Task: estimate the r2SCAN meta-GGA result for the (130) surface plane of Ga1 N1 Ti3 (Cmcm) (terminated by Ga over 3 Ti).
Answer: surface relaxation Δz of the outer Ga atoms (relative to the slab center, outward positive) 0.03 Å

Q: What does r2SCAN meta-GGA give for the (310) surface plane of Te4 Ti5 (I4/m) (terminated by Te over Ti, Te and Ti)?
A: The surface relaxation Δz of the outer Te atoms (relative to the slab center, outward positive) is 0.03 Å.

Q: What does r2SCAN meta-GGA give for the (100) surface of HfNbCoSi2 (C2/m) (ending in Hf over Si)?
A: The surface relaxation Δz of the outer Hf atoms (relative to the slab center, outward positive) is -0.14 Å.

Task: estimate the r2SCAN meta-GGA result for the (10-1) surface of CuSnF6 (P-1) (ending in half a plane of F over 2 F and CuSn).
Answer: surface relaxation Δz of the outer F atoms (relative to the slab center, outward positive) 0.07 Å